Formula  Space group  Case  Functional  Remark  Energy of formation [eV]
orthorhombic CdSn2S3  Imm2, orthorhombic  neutral native cadmium interstitial, 30-site supercell, all Δμ = 0 relative to the elemental phases  HSE06 hybrid DFT  doubtful: it includes the strain energy of another functional's geometry  1.24